Computed values

Calculations on substitutional Ge on the N site in wurtzite gallium nitride (charge -1, atom: Ga with 3 N at 1.96 Å and 1 Ge at 2.21 Å, 2.2 Å from the defect) with r²SCAN yield a ground-state partial charge on gallium from Bader analysis of 1.24 e and a change in Ga Bader charge relative to the perfect crystal of -0.37 e.